r²SCAN gives the (11-20) surface of Hf2ZrNbN3 [R3m] (6.3 Å film) a D(E) averaged from about 0.2 eV below to about 0.2 eV above E$_F$ of 0.509 states/eV per atom.
HSE06+D3(BJ) gives NbPt$_3$S$_8$ [P$\bar{3}$m1] a formation energy from the elements of -0.58 eV atom⁻¹.
MACE-MPA-0 (machine-learned potential) predicts that montroydite (HgO) [Pnma] (remark: doubtful: it includes the strain energy of another functional's geometry) has a formation energy from the elements of -0.39 eV atom⁻¹. When HgO (Pnma) is measured, the formation enthalpy is -90.83 kJ/mol (montroydite (red, orthorhombic), 298.15 K).
r2SCAN+D3(BJ) gives Ca$_3$Sn(0001) [P6$_3$/mmc] (film thickness 8.3 Å) a D(E) averaged from about 0.2 eV below to about 0.2 eV above E$_F$ of 0.436 states/eV per atom.
GGA-PBEsol gives a neutral Pt-site vacancy ($\mathrm{V_{Pt}}$) in Co$_4$NiPt [P6/mmm] (supercell size: 36 atoms) a D(E) averaged from about 0.4 eV below to about 0.4 eV above E$_F$ of 1.094 states/eV per atom, a spin polarization around the Fermi energy of -64.63 % and a maximum local spin moment of 1.882 μ_B.
HSE predicts that In substituting for Ge ($\mathrm{In_{Ge}}$) in BaGe$_2$Ni$_3$ [P6$_3$/mmc] (on 1 of 12 sublattice sites) has a substitution energy of 0.91 eV.
vdW-DF3-opt1 gives Bi$_2$CaZn$_2$(10$\bar{1}$1) [P$\bar{3}$m1] (film thickness 7.0 Å) (remark: doubtful: it includes the strain energy of another functional's geometry) a surface energy σ of 0.34 J/m2.
HSE predicts that perovskite LaO$_3$V(100) [Pnma] (film thickness 5.5 Å) (remark: not the ground state) has a magnetic moment per atom of 0.40 μ_B/atom.